Calculated properties

Compound, Symmetry, Case, Functional, Remark, Result
Na2HgGeTeSSe2, P1, -, DFT (PBEsol), -, calculated lowest direct bandgap 0.537 eV
TiAl3-type Ga3Nb, -, "+1.6% strain along [001], no Poisson relaxation", DFT-LDA, -, density of states within about 0.2 eV of the Fermi energy 0.176 states/eV per atom; mean Fermi velocity ⟨vF⟩ 3.404 10⁵ m/s
In4Si3GeO14, P1, -, DFT (PBEsol), doubtful: the cell isn't fully relaxed, bulk modulus 140 GPa
MgSn, "P-6m2, #187", -, DFT (r2SCAN), doubtful, mean Fermi velocity ⟨vF⟩ 12.28 10⁵ m/s
Cr2Mo3TiV6, "Immm, #71", -, HSE03, -, calculated energy band gap 0.0 eV
Au2HgSSe3Si, "Cm, #8", -, hybrid DFT (HSE06), -, lowest optical phonon frequency at Γ (imaginary shown as negative) 15.54 cm^-1
Ag2SrZn3, "P6/mmm, #191", -, DFT (r2SCAN), -, c-axis resistivity–mean free path product 9.936 10⁻¹⁶ Ω m²
PdSb3Ti2, "P-4m2, #115", lattice fixed to that of Hf2PdSb3, r²SCAN+SOC, -, density of states within about 0.2 eV of the Fermi energy 0.657 states/eV per atom
Te2Ti3, "I4/mmm, #139", -, HSE06+D3(BJ), -, cell volume per atom 20 Å3/atom
TiPtSi, P-62m, -, DFT (PBEsol), -, heat of formation -1.0 eV/atom
BaF8Pb3, "Pm-3m, #221", -, DFT (PBEsol), -, bulk modulus 72 GPa
Mg3BN3, P4/mmm, -, PET-OMat-S (machine-learned potential), -, lowest optical phonon frequency at Γ (imaginary shown as negative) 149.3 cm^-1
delafossite CoO2Pt, -, -, DFT (r2SCAN), -, cell volume per atom 10 Å3/atom
CuHfPdY, "F-43m, #216", -, DFT (PBEsol), -, density of states within about 0.2 eV of the Fermi energy 0.785 states/eV per atom; mean Fermi velocity ⟨vF⟩ 3.663 10⁵ m/s; ħω_p (directional average) 4.525 eV; ρ0λ averaged over transport directions 11.48 10⁻¹⁶ Ω m²
Co9MoV2, "P-3m1, #164", -, DFT-LDA, -, density of states within about 0.4 eV of the Fermi energy 0.993 states/eV per atom
Ag4YZr, "Cmmm, #65", -, HSE12s, -, calculated energy band gap 0.0 eV
TaIrCu, Imm2, -, hybrid DFT (HSE06), -, heat of formation -0.4 eV/atom
AlCuRh, "P-3m1, #164", -, hybrid DFT (HSE06), -, calculated energy band gap 0.0 eV
Mo2S5TeW, "P3m1, #156", under biaxial strain of +1% in the (0001) plane, r²SCAN+D3(BJ), -, out-of-plane strain normal to (0001) -0.702 %
Cl6MnPt, "R-3, #148", -, DFT (PBEsol), -, net magnetization 0.0 Bohr magnetons per atom
CSi2Sn, "Fmm2, #42", "biaxially strained by +3.6% in the (001) plane, cell otherwise fixed", MS1, -, elastic strain energy 34.17 meV per atom; average of the two in-plane principal stresses (tension taken as positive) 7.790 GPa
CaCoP2Rh, "I-4m2, #119", -, DFT-LDA, -, net magnetization 0.0 Bohr magnetons per atom
ClH2S2Y, "P2_1/m, #11", -, AM05, -, cell volume per atom 18 Å3/atom
Al3As4Ga5Sb4, "Amm2, #38", -, PET-OMAD-S (machine-learned potential), -, bulk modulus 55 GPa